{"formula": "Cl on O's site in amorphous InGaZnO4 of low density (5.53 g/cm³)", "case": "at an O site originally bonded to Ga at 1.86 Å, Zn at 1.96 Å, In at 2.11 Å", "xc": "DD-PBE0", "remark": "a learned potential made the glass; not checked against measurements; one site in one model", "ΔE_rxn of O vacancy filling (½Cl2 reference, charge 0 → +1, EF = EC, negative when favored) [eV]": -2.06, "ΔE_rxn of O vacancy filling (½Cl2 reference, charge +2 → +1, EF = EC, negative when favored) [eV]": -3.05}